Simulation summary

shorted MIM structure with rhodium-terminated RhAl(001) plates and a (001)-oriented P4mm KNbO3 insulator, 16 cation planes thick, ending in NbO2 below and KO above, CsCl-type RhAl strained to fit the film, abrupt single-domain model, polarized toward the top interface, at the interface that the polarization points toward | r2SCAN+rVV10 (remark: not checked against measurements; the electrode is strained by up to 5.6%) | density of atomic contacts across the interface between film-side O and electrode-side Rh: 6.3 per nm² | shortest O(film)–Rh(electrode) distance: 2.21 angstrom | average O(film)–Rh(electrode) bond length: 2.21 angstrom | density of atomic contacts across the interface between film-side K and electrode-side Rh: 31.7 per nm² | shortest K(film)–Rh(electrode) distance: 2.60 angstrom | average K(film)–Rh(electrode) bond length: 3.48 angstrom